{"formula": "Ba2SnTe2Se2", "sg": "P21/m", "case": "(010) surface, ending in Se over Ba2SnTe2", "xc": "r2SCAN+rVV10", "surface energy [J/m2]": 0.39}
{"formula": "hexagonal NaNd3GeS7", "sg": "P6_3", "case": "(10-10) surface plane, S termination above S and Nd", "xc": "r2SCAN", "surface energy [J/m2]": 0.69}
{"formula": "trigonal ZrTiInN", "sg": "P-3m1", "case": "(10-11) surface plane, half a plane of N termination above In", "xc": "r2SCAN", "surface energy [J/m2]": 1.59}
{"formula": "monoclinic C4H5LiO2", "sg": "C2/c", "case": "(40-1) surface plane, H (out of H2C) termination above HC (out of H2C) and LiH2C2O", "xc": "r2SCAN+rVV10", "surface energy [J/m2]": 0.15}
{"formula": "hexagonal Ti3IrPtIn3", "sg": "P-6", "case": "(0001) surface plane, half a plane of Ti termination above IrPtIn3", "xc": "r2SCAN", "surface energy [J/m2]": 1.55}
{"formula": "AsPO5", "sg": "P212121", "case": "(011) surface, ending in O over O, P and 2 O", "xc": "r2SCAN", "surface energy [J/m2]": 1.36}
{"formula": "tetragonal Ca4InO5", "sg": "I4/m", "case": "(310) surface plane, Ca4InO5 termination above Ca4InO5", "xc": "r2SCAN", "surface energy [J/m2]": 0.35}
{"formula": "orthorhombic CuAl", "sg": "Pnma", "case": "(100) surface plane, Al termination above Cu", "xc": "r2SCAN", "surface energy [J/m2]": 1.21}
{"formula": "thortveitite-type Ca2As2O7", "case": "(010) surface plane, Ca termination above 2 O", "xc": "r2SCAN", "surface energy [J/m2]": 0.81}
{"formula": "monoclinic CuMg4O5", "sg": "C2/m", "case": "(010) surface plane, CuMg4O5 termination above CuMg4O5", "xc": "r2SCAN", "surface energy [J/m2]": 1.08}
{"formula": "Rb2AgVS4", "sg": "Fddd", "case": "(011) surface, ending in Rb over S", "xc": "r2SCAN+rVV10", "surface energy [J/m2]": 0.24}
{"formula": "tetragonal HoCo2Si2", "sg": "I4/mmm", "case": "(103) surface plane, Co termination above Si", "xc": "r2SCAN", "surface energy [J/m2]": 1.98}
{"formula": "orthorhombic CaAgVO4", "sg": "Pnma", "case": "(010) surface plane, O termination above CaAgVO2", "xc": "r2SCAN", "surface energy [J/m2]": 0.86}
{"formula": "tetragonal Pd5AlGe", "sg": "P4/mmm", "case": "(100) surface plane, half a plane of Pd2Al termination above Pd3Ge", "xc": "r2SCAN", "surface energy [J/m2]": 1.51}
{"formula": "rhombohedral Li8PtO6", "sg": "R-3", "case": "(10-11) surface plane, Li termination above O", "xc": "r2SCAN", "surface energy [J/m2]": 0.97}
{"formula": "BaSrZn2O2Se2", "sg": "P3m1", "case": "(11-20) surface, ending in BaSrZn2O2Se2 over BaSrZn2O2Se2", "xc": "r2SCAN", "surface energy [J/m2]": 0.54}
{"formula": "BaAu2O4", "sg": "I41/a", "case": "(110) surface, ending in half a plane of Au over O", "xc": "r2SCAN", "surface energy [J/m2]": 1.18}
{"formula": "ScRhGe", "sg": "Pnma", "case": "(100) surface, ending in Sc over Rh", "xc": "r2SCAN", "surface energy [J/m2]": 1.86}
{"formula": "LiBa2GaS4", "sg": "P21/m", "case": "(001) surface, ending in Ba over S", "xc": "r2SCAN+rVV10", "surface energy [J/m2]": 0.68}
{"formula": "tetragonal CsV2OS2", "sg": "P4/mmm", "case": "(001) surface plane, half a plane of Cs termination above S", "xc": "r2SCAN", "remark": "The work function lies outside the usual range, so it may be wrong", "surface energy [J/m2]": 0.31}
{"formula": "monoclinic LaTaO4", "sg": "P21/c", "case": "(012) surface, ending in O over 2 O", "xc": "r2SCAN", "surface energy [J/m2]": 0.97}
{"formula": "orthorhombic La6Sn2Si", "sg": "Amm2", "case": "(010) surface plane, La termination above Sn", "xc": "r2SCAN", "surface energy [J/m2]": 0.73}
{"formula": "orthorhombic LuCoC2", "sg": "Amm2", "case": "(100) surface plane, half a plane of Lu termination above CoC2", "xc": "r2SCAN", "surface energy [J/m2]": 2.10}
{"formula": "monoclinic Ba3Ga10GeO20", "sg": "C2/m", "case": "(010) surface plane, 2 O termination above 2 Ga", "xc": "r2SCAN", "surface energy [J/m2]": 1.77}